| Crystal | System | Functional | Remark | Result |
|---|---|---|---|---|
| the reaction TaI4* → TaI3* + I* on Si-terminated TaSi2(10-12) | - | optB88-vdW//rev-vdW-DF2 | this method puts whole depositions too far uphill; the surface itself rearranges | reaction energy with each species adsorbed separately -0.58 eV |
| Cu (111), bare | reaction hexyne → C6H9* + H* (by C-H scission; hexyne = 3-hexyne), lateral cell area: 0.88 nm² | optB88-vdW//r2SCAN+rVV10 | not checked against measurements | reaction energy to the adsorbed products relative to the separated reactants (annealed surface) -0.63 eV |
| BHCl2* → BCl2* + H* on Mo(111) | - | r2SCAN+rVV10//rev-vdW-DF2 | not checked against measurements | reaction energy with each species adsorbed separately 0.38 eV |
| SiCl3OH(a) → SiCl2OH(a) + Cl(a) on the (110) face of CsCl-prototype RuSi terminated by both Ru and Si | - | RPBE//rev-vdW-DF2 | not checked against measurements | reaction energy with each species adsorbed separately -0.64 eV |
| Al(CH3)2ClF* → Al(CH3)ClF* + CH3* on Al-terminated γ-TiAl(110) | - | r2SCAN+rVV10//rev-vdW-DF2 | this method puts whole depositions too far uphill; the slab's lower magnetic state isn't used | reaction energy with each species adsorbed separately -0.02 eV |
| formation of Mo(CO)4* and CO* from Mo(CO)5* on (10-11)-oriented hexagonal MoSi2 with a terminating Si layer | - | RPBE//rev-vdW-DF2 | this method puts whole depositions too far uphill; the surface itself rearranges | reaction energy with each species adsorbed separately -1.10 eV |
| Ru (0001), bare | reaction HfCl4 → HfCl3* + Cl* at a full inhibitor layer of iodoethane (bound by EtI → C2H4* + I* + ½ H2; 2.5 per nm²), less one molecule per cell,, lateral cell area: 1.57 nm² | optB88-vdW//r2SCAN+rVV10 | not checked against measurements | reaction energy to the adsorbed products, relative to the separated reactants -2.18 eV |
| cyclo[CCCHCHCH]* → CHCHCCCH* on the Co/Si-terminated (100) surface of CoSi | - | r2SCAN+rVV10//rev-vdW-DF2 | not checked against measurements; the slab's lower magnetic state isn't used | reaction energy with each species adsorbed separately 0.00 eV |
| amorphous Al2O3 with 7.2 OH/nm² | reaction [C4H9O3P]H* + Mo(NtBu)2(NMe2)2 → [C4H9O3P]Mo(NtBu)2(NMe2)* + HNMe2 (Mo(NtBu)2(NMe2)2 = bis(tert-butylimido)bis(dimethylamido)molybdenum) at a full inhibitor layer of butylphosphonic acid (bound by BuPO3H2 + OH* → PC4H10O3* + H2O; 5.4 per nm²), lateral cell area: 1.11 nm² | optB88-vdW//r2SCAN+rVV10 | not checked against measurements; a chelated product may be lower; one patch of a glass that a learned potential made; the reference layer relaxed to a lower form; the slab has a lower form | reaction energy to the adsorbed products, relative to the separated reactants -0.44 eV; energy of the separated products relative to the separated reactants -0.02 eV |
| amorphous Si3N4 with 4.3×10¹⁴ cm⁻² NH2 and 4.3×10¹⁴ cm⁻² NH | reaction NH2* + pyrrole → NC4H4* + NH3, lateral cell area: 1.16 nm² | rev-vdW-DF2//r2SCAN+rVV10 | not checked against measurements; its edge-sharing tetrahedra may be unusually reactive; one patch of a glass that a learned potential made; the slab has a lower form | reaction energy to the adsorbed products, relative to the separated reactants -0.50 eV; energy of the separated products relative to the separated reactants -0.32 eV; ΔE_des (gaseous product) 0.18 eV |
| GaN (10-10) surface, otherwise clean | reaction OH* → O* + H* (decomposition of an adsorbed fragment; the group's H moves to a surface N atom that is three or more bonds from its site, and its O atom bonds to a surface Ga atom that is two bonds from its site) at two bonded surface atoms (Ga-OH and N-H), 1.32 nm² slab cell | rev-vdW-DF2//r2SCAN+rVV10 | not checked against measurements | energy of the products relative to the reactants 0.71 eV; reaction energy for forming the product at the most favourable site found 0.27 eV |
| splitting of chemisorbed CH3O into adsorbed CH3 and an oxygen adatom on Si-terminated NbSi2(10-12) | - | RPBE//rev-vdW-DF2 | not checked against measurements; the surface itself rearranges | reaction energy with each species adsorbed separately -1.09 eV |
| W (110), bare | reaction SiMe3(NHSiMe3) → SiMe3* + NHSiMe3* (SiMe3(NHSiMe3) = hexamethyldisilazane), lateral cell area: 1.13 nm² | RPBE//r2SCAN+rVV10 | not checked against measurements | reaction energy to the adsorbed products, relative to the separated reactants 0.00 eV |
| CHOH(a) → COH(a) + H(a) on CoAl(110)-Al/Co | - | rev-vdW-DF2 | not checked against measurements | reaction energy with each species adsorbed separately -0.98 eV |
| I atom transfer from adsorbed SiIOH to the Si-terminated (112) surface of tetragonal WSi2, leaving SiOH* | - | rev-vdW-DF2 | not checked against measurements | reaction energy with each species adsorbed separately -0.20 eV |
| clean TiN(100) surface | reaction RuO4 → RuO3* + O* at a full inhibitor layer of pyridine (bound by pyridine → C5H4N* + ½ H2; 4.5 per nm²), lateral cell area: 1.78 nm² | rev-vdW-DF2//r2SCAN+rVV10 | not checked against measurements; its electronic state is in doubt; other bonds change too | reaction energy to the adsorbed products, relative to the separated reactants -5.06 eV |
| reaction Rh(acac)(CO)2* → Rh(CH3C(O)CHC(CH2)O)(CO)2* + H* on Si-terminated MnP-type RhSi(011) (axes b < a < c) | acac: acetylacetonate | optB88-vdW//rev-vdW-DF2 | this method puts whole depositions too far uphill | reaction energy with each species adsorbed separately -0.18 eV |
| amorphous SiO2 with 4.1 OH per nm² | reaction Ru(C6H6)(chd) → Ru(C6H6)* + chd (Ru(C6H6)(chd) = (benzene)(1,3-cyclohexadiene)ruthenium) at a full inhibitor layer of acetic acid (bound by AcOH + OH* → C2H3O2* + H2O; 3.4 per nm²), 1.45 nm² cell | HSE06-D3(BJ)//r2SCAN+rVV10 | not checked against measurements; one patch of a glass that a learned potential made; the separated products may be too high; the slab has a lower form | energy of the separated products relative to the separated reactants 2.83 eV |
| reaction chain-C6* → CCCC* + C2* on Si-terminated C54-TiSi2(111) | chain-C6: a chain of bare carbon atoms | optB88-vdW//rev-vdW-DF2 | not checked against measurements; the surface itself rearranges | reaction energy with each species adsorbed separately 0.62 eV |
| decomposition of the PF adsorbate to F and P adatoms on cobalt (0001) | - | RPBE//rev-vdW-DF2 | not checked against measurements | reaction energy with each species adsorbed separately -0.01 eV |
| the reaction Al(CH3CH(CH2)CH3)2Cl* → Al(CH3CH(CH2)CH3)Cl* + CH3CH(CH2)CH3* on Al/Ir-terminated IrAl(110) | - | rev-vdW-DF2 | this method puts whole depositions too far uphill; an adsorbate has partly split | reaction energy with each species adsorbed separately -0.32 eV |
| amorphous HfO2 with 6.7 OH/nm² | reaction [C4H4N]* + HfCl4 → Cl* + [C4H4N]HfCl3 at a full inhibitor layer of pyrrole (bound by pyrrole + OH* → C4H4N* + H2O; 3.3 per nm²), less one molecule per cell,, lateral cell area: 1.19 nm² | r2SCAN+rVV10 | not checked against measurements; one patch of a glass that a learned potential made; the separated products may be too high | energy of the separated products relative to the separated reactants -0.16 eV |
| CH3N(C)CHCHN(CH2)CH2 dissociation into CH2N(CH2)CHCH and CH3NC on the Ni-terminated (100) surface of δ-Ni2Si (lattice axes b < a < c) | - | r2SCAN+rVV10//rev-vdW-DF2 | not checked against measurements | reaction energy with each species adsorbed separately -0.42 eV |
| OH- and H-passivated Si(100)-(2×1) with one of each on every dimer and the OH groups lined up on a single side of the row | reaction OH* + aniline → NHPh* + H2O, lateral cell area: 1.18 nm² | HSE06-D3(BJ)//r2SCAN+rVV10 | not checked against measurements | reaction energy to the adsorbed products, relative to the separated reactants -0.41 eV; energy of the separated products relative to the separated reactants 0.17 eV; ΔE_des (gaseous product) 0.59 eV |
| dissociation of adsorbed Ir(C2H4) into Ir* and C2H4* on Ir(111) | - | r2SCAN+rVV10//rev-vdW-DF2 | this method puts whole depositions too far uphill | reaction energy with each species adsorbed separately 0.74 eV |
| NH2/H-terminated AlN(10-10), with one NH2 per surface Al and one H per surface N | reaction N-AlMe(OiPr)* + H → N-AlMe(OCMe2)* + H2 (hydrogen abstraction by a radical; following N-H* + AlMe2(OiPr) → N-AlMe(OiPr)* + CH4; the grafted Al is bonded to one N and one NH2 of the surface), 0.93 nm² slab cell | rev-vdW-DF2//r2SCAN+rVV10 | not checked against measurements | overall reaction energy, from separated reactants to separated products -0.70 eV; reaction energy from separated reactants to adsorbed products, before desorption -0.77 eV; desorption energy of the volatile product 0.07 eV |
| splitting of chemisorbed HCN into adsorbed CH and a nitrogen adatom on Si-terminated Mo3Si(110) | - | r2SCAN+rVV10//rev-vdW-DF2 | not checked against measurements | reaction energy with each species adsorbed separately 0.15 eV |
| H abstraction from adsorbed AlH3(N(CH3)3), giving AlH2(N(CH3)3)* + H*, on Al/Ni-terminated NiAl(110) | - | rev-vdW-DF2 | this method puts whole depositions too far uphill | reaction energy with each species adsorbed separately -0.12 eV |
| the reaction AlH(N(CH3)3)* → AlH* + N(CH3)3* on Pt(111) | - | rev-vdW-DF2 | this method puts whole depositions too far uphill; a pose with a barely broken bond is lower | reaction energy with each species adsorbed separately -0.17 eV |
| otherwise clean 2×1 Si0.25Ge0.75(001) | reaction H* + H* → H2(g) (recombinative desorption) at neighbouring atoms of two dimers in one row (Si-H and Si-H), 2.51 nm² slab cell | r2SCAN+rVV10 | not checked against measurements; one random arrangement of the alloy | overall reaction energy, products separated 1.81 eV; reaction energy ΔE before by-product desorption, products adsorbed 1.76 eV; desorption energy of the volatile product 0.06 eV |
| CNC(CH3)NC(a) → CH3CNC(a) + CN(a) on the rhodium (111) surface | - | RPBE//rev-vdW-DF2 | not checked against measurements | reaction energy with each species adsorbed separately 1.54 eV |
| splitting of chemisorbed CH3O into adsorbed HCHO and a hydrogen adatom on Al-terminated RuAl(100) | - | RPBE//rev-vdW-DF2 | not checked against measurements | reaction energy with each species adsorbed separately 0.54 eV |